Q: What does r2SCAN give for V3GaH3 (space group Pm-3n)?
A: The mean atomic volume is 8.8 A^3/atom.

Task: estimate the r2SCAN result for ZnSb2F8 (space group C2/m).
Answer: G-modulus 15 GPa and Young's modulus E 40 GPa

Task: estimate the r2SCAN+rVV10 result for KSrTa2O6 (space group P4/mmm).
Answer: mass per unit volume 7.58 g cm⁻³, decomposition energy (negative if stable) 3 meV per atom, cohesive energy 6.80 eV atom⁻¹ and D(EF) 0.17 per eV per atom

Q: What does r2SCAN give for Ti2MoCu (space group P4/mmm)?
A: The net spin moment is 0.00 μB/atom.